Simulation summary

At the r2SCAN+rVV10 level, initially bare GaN(10-10), after replacing 2 N by 3 O at 2.0 places per nm² (0.99 nm^2 surface supercell) shows a mean Bader charge before the modification (surface Ga bonded to 2 O of the added atoms) of 1.60 e, a mean Bader charge after the modification (surface Ga bonded to 2 O of the added atoms) of 1.78 e, a mean length of the intact back bonds to N before the modification (surface Ga bonded to 2 O of the added atoms) of 1.926 Å and a mean length of the intact back bonds to N after the modification (surface Ga bonded to 2 O of the added atoms) of 1.960 Å.

According to RPBE-D3//r2SCAN+rVV10, XeF₂ adsorbed on bare hexagonal La₂O₃(0001) (molecularly adsorbed at 0.83 per nm²) (remark: not checked against measurements; at best metastable, as a reacted form is lower in r2SCAN+rVV10) has an adsorption energy (negative if bound) of -0.37 eV.

At the rev-vdW-DF2 level, the band of the C-O stretch of O bonded to C and Ru (2 modes per cell) at the reacting site after the step W(CO)5* → W(CO)4* + CO* (earlier: W(CO)6 dissociates at its bond to CO) on bare Ru(0001) (1.0 nm² cell) (remark: not checked against measurements; the product may have lower forms) shows an infrared intensity (per cell, field normal to the surface) of 5.5 km/mol.

At the r2SCAN+rVV10//rev-vdW-DF2 level, a cyclopentadienyl adlayer on Al-terminated Ni₂Al₃(101̄1) (cell cross-section 1.93 nm^2) (remark: not checked against measurements) shows a mean formation energy per adsorbate (3.6 per nm², against CH4(g) and H2(g)) of 5.70 eV, a mean formation energy per adsorbate (4.1 per nm², against CH4(g) and H2(g)) of 5.91 eV and a mean formation energy per adsorbate (5.2 per nm², against CH4(g) and H2(g)) of 6.32 eV.

According to DFT (r2SCAN), a Zn atom (bonded to 4 O; 3.92 Å from the defect) at an O vacancy (charge +2; the missing O was bonded to 1 In, 1 Ga and 1 Zn; nearest metals Zn at 2.5 Å, In at 2.8 Å, Ga at 2.9 Å, Ga at 3.2 Å and Zn at 3.3 Å) in amorphous In-Ga-Zn oxide (In:Ga:Zn = 1:2:1) (remark: not checked against measurements; a learned potential made the glass; without the cell's charged background, about 0.2 eV higher per unit of positive charge; with the core hole its sign may differ) has an initial-state Zn 1s binding-energy shift (relative to its element's mean in the defect-free film) of -0.32 eV and an initial-state Zn 1s binding-energy shift (relative to the same atom without the defect) of -0.12 eV.

At the DFT-PBEsol level, co-substituted orthorhombic Hf₀.₅Zr₀.₅O₂ (space group Pbcn, No. 60) with 6.25% La occupancy of the cation sites and 3.12% Cl occupancy of the anion sites (zero stress, one Hf₁₅Zr₁₅La₂O₆₂Cl₂ special quasirandom structure (SQS)) (remark: not checked against measurements) shows a shortest edge of the pseudocubic cell of 5.043 Å, a middle edge of the pseudocubic cell of 5.231 Å and a longest edge of the pseudocubic cell of 5.615 Å.

At the RPBE//rev-vdW-DF2 level, the elementary step CH₃* → CH₂* + H* on the Al/Cu-terminated θ-CuAl₂(101) surface shows an activation barrier from the adsorbed reactant of 1.47 eV.

At the r2SCAN+rVV10 level, the removal of one surface atom as AlF3(g) on bare AlN(101̄0) following fluorine adsorption, 6.5 × 10¹⁴ cm⁻² F added (0.93 nm^2 surface supercell) (remark: not checked against measurements; a rebuilt layer, which a real surface needn't reach; an upper bound) shows a removal energy (at the easiest site found, with any ligands taken from the surface) of 8.37 eV.